Simulation summary

HSE06 on r2SCAN geometries run on non-crystalline InGaZnO4, Ga atom (bonded to 5 O at 1.82 to 2.01 Å), defect-free, melt-quenched sample 8 (remark: such values missed their lab check; a learned potential made the glass) finished: ⁷¹Ga quadrupole coupling constant (C_Q) = 30.0 MHz
r2SCAN meta-GGA run on non-crystalline Ga2O3, Ga atom (bonded to 4 O at 1.85 to 1.91 Å), defect-free, melt-quenched sample 3 (remark: such values missed their lab check; a learned potential made the glass) finished: ⁷¹Ga quadrupole coupling constant (C_Q) = 32.7 MHz, ηQ = 0.20